Na$_{2}$ScSbSe$_{2}$S$_{2}$ (#10) was studied in SG4, where its electron effective mass equals 0.68 m_0. Within DFT (PBEsol), the SnGeSi (010) surface (#74) (6.3 Å film with H-terminated surfaces) is found to have a computed E$_{g}$^dir of 0.334 eV. Ag$_{6}$AsPO$_{8}$ (#146) was studied in PBEsol+D3 (remark: doubtful: it includes the strain energy of another functional's geometry), where its E$_{form}$ equals -0.81 eV atom⁻¹. Hg4Zn4TeSSe6 (No. 6) was studied in HSE06 hybrid DFT, where its computed band gap E$_{g}$ equals 0.38 eV. Within MACE-MPA-0 (machine-learned potential), WTi$_{2}$IrO$_{8}$ (#35) is found to have a bulk modulus B of 204 GPa. Within r2SCAN+SOC, the La$_{2}$PdZn (010) surface (#11) (9.2 Å thick layer) is found to have an average DOS within approximately ±0.2 eV of the Fermi level of 0.771 states/eV per atom. HfTa4C4 (I4/m) was studied in DFT (PBEsol), where its average DOS within approximately ±0.4 eV of the Fermi level equals 0.384 states/eV per atom. Within r2SCAN meta-GGA, Li substituting for Ni in RuRh2NiAl4 (Amm2) (1 in 4) is found to have a substitution energy E$_{sub}$ of 0.93 eV. Cr8Ni (C2/m) was studied in PBEsol+DMFT, where its largest long-lived d-shell local moment in the paramagnetic state equals 0.264 μ_B, its maximum equal-time d-shell moment equals 1.969 μ_B and its ratio of the quasiparticle effective mass to the band mass equals 1.344. HfTaNb (#8) was studied in DFT (PBEsol), where its average DOS within approximately ±0.4 eV of the Fermi level equals 1.264 states/eV per atom. CaRhFeAsP (#5) was studied in optB86b-vdW, where its average DOS within approximately ±0.4 eV of the Fermi level equals 0.578 states/eV per atom. VGaO3 (Cmcm) was studied in r2SCAN meta-GGA (remark: not the ground state), where its volume equals 10.1 Å³ per atom.